Simulation summary

With HSE06 ΔSCF on r2SCAN geometries, we obtain for a defect pair of a chlorine interstitial defect and substitutional carbon (Cl_i–C_Si) in silicon (charge +1, atom: Cl with 3 Si at 2.13 to 2.76 Å, part of the defect) (remark: such values missed their lab check, which had only other elements; one k-point can split like atoms by about 0.3 eV) a core-level Cl 2p binding-energy shift (relative to interstitial Cl at charge +1) of 0.07 eV.
With ωB97M-V//ωB97X-D3(BJ), we obtain for the gas-phase dissociative electron attachment e⁻ + Ga(SiMe3)Cl2 → GaCl2⁻ + SiMe3 (remark: not checked against measurements) a thermochemical threshold energy at 0 K of 0.08 eV.
Calculations on a slab model of the orthorhombic Pca21 HfO2 (101) surface (free-standing, 8 cation layers) (polar axis c, in-plane lattice relaxed, with areas as cut, bare, faces named by its polarization as cut) with LDA on r2SCAN+rVV10 geometries (remark: not checked against measurements) yield an energy of the crystal that it was cut from relative to the bulk monoclinic (P21/c) phase of 48.6 meV per cation.
Calculations on a C atom (in C5H8InO3; bonded to H and 2 C) of the adsorbed product of the step O-In(acac)2* + H2O → O-In(OH)(acac)* + Hacac (earlier: In(acac)3 binds at O-H and loses acac as Hacac) on a-InGaZnO4 (6.9 OH/nm²) (coverage 0.86 per nm²) with r2SCAN+rVV10 (remark: one small patch, and a learned potential made the glass; the surface is metastable, as it has a lower form; the product may have lower forms) yield a bond length C-H of 1.08 Å, a shortest bond length C-C of 1.39 Å, a longest bond length C-C of 1.40 Å and a height above the adsorbate-free surface's top heavy atom of 1.1 Å.